{"formula": "gaseous AlH(CH3)2", "xc": "ωB97X-D3(BJ)", "electric dipole magnitude [D]": 0.75}
{"formula": "an isolated pair of neutral Zn and Hg atoms", "case": "lowest electronic state found, positive if the Hg end is positive", "xc": "scalar-relativistic r2SCAN", "electric dipole moment μ(r = 0.35 Å) [D]": 0.42, "electric dipole moment μ(r = 0.4 Å) [D]": -1.44, "electric dipole moment μ(r = 0.45 Å) [D]": -3.12, "electric dipole moment μ(r = 0.5 Å) [D]": -4.10, "electric dipole moment μ(r = 0.6 Å) [D]": -2.96, "electric dipole moment μ(r = 0.7 Å) [D]": -1.93}
{"formula": "gaseous P(OH)", "xc": "PBE0-D3(BJ)", "dipole moment of the molecule, μ [D]": 1.56, "HOMO level [eV]": -6.05, "calculated E_LUMO − E_HOMO [eV]": 3.75, "E_ZPVE [kJ/mol]": 33.6, "standard entropy S° at 298 K [J/(mol K)]": 243, "strongest infrared absorption peak, harmonic wavenumber [cm-1]": 838}
{"formula": "neutral Nb atom interacting with a neutral Mo atom in vacuum", "case": "lowest electronic state found, positive if the Mo end is positive", "xc": "scalar-relativistic r2SCAN", "electric dipole moment μ(r = 0.7 Å) [D]": -0.99, "electric dipole moment μ(r = 0.8 Å) [D]": -0.47, "electric dipole moment μ(r = 0.9 Å) [D]": -0.45, "electric dipole moment μ(r = 1 Å) [D]": -0.64, "electric dipole moment μ(r = 1.1 Å) [D]": -0.80, "electric dipole moment μ(r = 1.2 Å) [D]": -0.83}
{"formula": "gaseous Zr(CH3)2Cp2", "xc": "PBE0-D3(BJ)", "static dipole moment [D]": 1.80, "HOMO energy [eV]": -6.81, "calculated frontier orbital energy gap [eV]": 5.77, "zero-point energy, E_ZPE [kJ/mol]": 627.3, "standard entropy S° at 298 K [J/(mol K)]": 486}
{"formula": "gaseous PtH(NH2)Cl2(CO)2", "xc": "ωB97X-D3(BJ)", "electric dipole magnitude [D]": 2.01}
{"formula": "an isolated pair of neutral Na and Sr atoms", "case": "lowest electronic state found, positive if the Sr end is positive", "xc": "scalar-relativistic r2SCAN", "electric dipole moment μ(r = 1.1 Å) [D]": 2.27, "electric dipole moment μ(r = 1.2 Å) [D]": 2.29, "electric dipole moment μ(r = 1.3 Å) [D]": 2.29, "electric dipole moment μ(r = 1.4 Å) [D]": 3.06, "electric dipole moment μ(r = 1.5 Å) [D]": 2.75, "electric dipole moment μ(r = 1.6 Å) [D]": 2.38}
{"formula": "neutral P atom interacting with a neutral Y atom in vacuum", "case": "lowest electronic state found, positive if the Y end is positive", "xc": "scalar-relativistic r2SCAN", "electric dipole moment μ(r = 1.8 Å) [D]": 3.92, "electric dipole moment μ(r = 2 Å) [D]": 5.88, "electric dipole moment μ(r = 2.2 Å) [D]": 6.95}
{"formula": "gaseous AlF2Cl", "xc": "PBE0-D3(BJ)", "dipole moment of the molecule, μ [D]": 0.51, "HOMO level [eV]": -9.99, "calculated E_LUMO − E_HOMO [eV]": 8.38, "E_ZPVE [kJ/mol]": 17.7, "standard entropy S° at 298 K [J/(mol K)]": 299, "strongest infrared absorption peak, harmonic wavenumber [cm-1]": 829}
{"formula": "gaseous Ti(CH3)CpCl2", "xc": "ωB97X-D3(BJ)", "electric dipole magnitude [D]": 3.94}
{"formula": "gaseous Ru(CO)3(PH3)", "case": "name: tricarbonyl(phosphine)ruthenium", "xc": "ωB97M-V without VV10//ωB97X-D3(BJ)", "permanent dipole moment (PDM) [D]": 3.86}
{"formula": "gaseous SbMe2(iPr)", "case": "name: isopropyldimethylantimony", "xc": "ωB97M-V without VV10//ωB97X-D3(BJ)", "permanent dipole moment (PDM) [D]": 0.76}
{"formula": "neutral Br atom interacting with a neutral Ag atom in vacuum", "case": "lowest electronic state found, positive if the Ag end is positive", "xc": "scalar-relativistic r2SCAN", "electric dipole moment μ(r = 0.7 Å) [D]": 0.90, "electric dipole moment μ(r = 0.8 Å) [D]": -0.87, "electric dipole moment μ(r = 0.9 Å) [D]": -1.01, "electric dipole moment μ(r = 1 Å) [D]": -0.16, "electric dipole moment μ(r = 1.1 Å) [D]": 0.66, "electric dipole moment μ(r = 1.2 Å) [D]": 1.32}
{"formula": "gaseous Hf(OSi(OH)(OSiH3)2)(CH3)Cp2", "xc": "ωB97X-D3(BJ)", "electric dipole magnitude [D]": 2.12}
{"formula": "gaseous IrH(acac)(cod)I", "case": "acac: acetylacetonate, cod: 1,5-cyclooctadiene", "xc": "ωB97X-D3(BJ)", "electric dipole magnitude [D]": 5.59}
{"formula": "an isolated pair of neutral Mg and K atoms", "case": "lowest electronic state found, positive if the K end is positive", "xc": "scalar-relativistic r2SCAN", "electric dipole moment μ(r = 0.4 Å) [D]": 0.75, "electric dipole moment μ(r = 0.45 Å) [D]": 0.15, "electric dipole moment μ(r = 0.5 Å) [D]": -0.42, "electric dipole moment μ(r = 0.6 Å) [D]": -0.23, "electric dipole moment μ(r = 0.7 Å) [D]": 3.24, "electric dipole moment μ(r = 0.8 Å) [D]": 3.41}
{"formula": "gaseous InBr3(NHMe2)", "xc": "PBE0-D3(BJ)", "dipole moment of the molecule, μ [D]": 6.02, "HOMO level [eV]": -8.03, "calculated E_LUMO − E_HOMO [eV]": 6.19, "E_ZPVE [kJ/mol]": 257.9, "standard entropy S° at 298 K [J/(mol K)]": 474, "strongest infrared absorption peak, harmonic wavenumber [cm-1]": 265}
{"formula": "gaseous Be(OH)", "case": "name: hydroxoberyllium", "xc": "ωB97M-V without VV10//ωB97X-D3(BJ)", "permanent dipole moment (PDM) [D]": 1.10}
{"formula": "gaseous RhCl(PF3)", "case": "name: chloro(trifluorophosphine)rhodium", "xc": "ωB97M-V without VV10//ωB97X-D3(BJ)", "remark": "a ground state's spin is unsure", "permanent dipole moment (PDM) [D]": 3.95}
{"formula": "gaseous CrF5", "case": "name: chromium pentafluoride", "xc": "ωB97M-V without VV10//ωB97X-D3(BJ)", "permanent dipole moment (PDM) [D]": 0.54}
{"formula": "gaseous YCl3(SMe2)", "case": "name: trichloro(dimethyl sulfide)yttrium", "xc": "ωB97M-V without VV10//ωB97X-D3(BJ)", "permanent dipole moment (PDM) [D]": 4.86}
{"formula": "gaseous SiCpMe2", "case": "name: (cyclopentadienyl)dimethylsilicon", "xc": "ωB97M-V without VV10//ωB97X-D3(BJ)", "permanent dipole moment (PDM) [D]": 0.75}
{"formula": "gaseous GaMe2", "case": "name: dimethylgallium", "xc": "ωB97M-V without VV10//ωB97X-D3(BJ)", "permanent dipole moment (PDM) [D]": 0.43}
{"formula": "an isolated pair of neutral B and V atoms", "case": "lowest electronic state found, positive if the V end is positive", "xc": "scalar-relativistic r2SCAN", "electric dipole moment μ(r = 1.4 Å) [D]": 5.35, "electric dipole moment μ(r = 1.5 Å) [D]": 5.64, "electric dipole moment μ(r = 1.6 Å) [D]": 5.93}
{"formula": "gaseous OsH", "case": "name: osmium monohydride", "xc": "ωB97M-V without VV10//ωB97X-D3(BJ)", "permanent dipole moment (PDM) [D]": 1.53}
{"formula": "gaseous As2", "case": "name: diarsenic", "xc": "ωB97M-V without VV10//ωB97X-D3(BJ)", "permanent dipole moment (PDM) [D]": 0.00}
{"formula": "gaseous Lu(NH2)3", "xc": "PBE0-D3(BJ)", "dipole moment of the molecule, μ [D]": 0.00, "HOMO level [eV]": -6.48, "calculated E_LUMO − E_HOMO [eV]": 5.21, "E_ZPVE [kJ/mol]": 189.6, "standard entropy S° at 298 K [J/(mol K)]": 358, "strongest infrared absorption peak, harmonic wavenumber [cm-1]": 496}
{"formula": "neutral Ne atom interacting with a neutral Ti atom in vacuum", "case": "lowest electronic state found, positive if the Ti end is positive", "xc": "scalar-relativistic r2SCAN", "electric dipole moment μ(r = 0.9 Å) [D]": -0.74, "electric dipole moment μ(r = 1 Å) [D]": -1.54, "electric dipole moment μ(r = 1.1 Å) [D]": -1.83, "electric dipole moment μ(r = 1.2 Å) [D]": -1.89, "electric dipole moment μ(r = 1.3 Å) [D]": -1.93, "electric dipole moment μ(r = 1.4 Å) [D]": -2.00}
{"formula": "neutral Y atom interacting with a neutral Zr atom in vacuum", "case": "lowest electronic state found, positive if the Zr end is positive", "xc": "scalar-relativistic r2SCAN", "electric dipole moment μ(r = 1.3 Å) [D]": -0.04, "electric dipole moment μ(r = 1.4 Å) [D]": -0.13, "electric dipole moment μ(r = 1.5 Å) [D]": -0.28, "electric dipole moment μ(r = 1.6 Å) [D]": -0.45, "electric dipole moment μ(r = 1.8 Å) [D]": -0.86, "electric dipole moment μ(r = 2 Å) [D]": -1.07}
{"formula": "gaseous SiF3(OiPr)", "case": "name: trifluoro(isopropoxy)silane", "xc": "ωB97M-V without VV10//ωB97X-D3(BJ)", "permanent dipole moment (PDM) [D]": 2.82}
{"formula": "neutral O atom interacting with a neutral Ir atom in vacuum", "case": "lowest electronic state found, positive if the Ir end is positive", "xc": "scalar-relativistic r2SCAN", "electric dipole moment μ(r = 1.1 Å) [D]": -2.11, "electric dipole moment μ(r = 1.2 Å) [D]": -1.21, "electric dipole moment μ(r = 1.3 Å) [D]": -0.32, "electric dipole moment μ(r = 1.4 Å) [D]": 0.46, "electric dipole moment μ(r = 1.5 Å) [D]": 1.14}
{"formula": "gaseous AuO", "case": "name: gold monoxide", "xc": "ωB97M-V without VV10//ωB97X-D3(BJ)", "permanent dipole moment (PDM) [D]": 3.86}